DFT results

crystal & system & theory & remark & shortest C-W bond length between adsorbate and surface [angstrom] \\
\hline
tricarbonyl(1,3-cyclohexadiene)ruthenium adsorbed on W(110), with half a layer of O in threefold hollows (2×1) & molecular adsorbate, areal density 0.88 nm⁻² & vdW-DF2 & a bond of the surface opens & 2.15 \\